Simulation summary

N-doped monoclinic ZrO2 (P21/c) with N on 3.12% of anion sites and charge-compensating vacancies on 1.56% of O sites (Zr32O61N2 supercell in its lowest-energy orientation, clamped to the -2% biaxially strained (111) plane of the polar phase) was studied in r²SCAN (remark: not checked against measurements; the monoclinic phase is strongly distorted), where its calculated energy band gap (counting any defect levels) equals 3.69 eV.